[rSCAN] orthorhombic ZrTaC2 (space group Pmmn): density of states within about 0.2 eV of the Fermi level = 0.262 states/eV per atom
[HSE12s] hexagonal Zn4NiSc (space group P-6m2): density of states within about 0.2 eV of the Fermi level = 0.355 states/eV per atom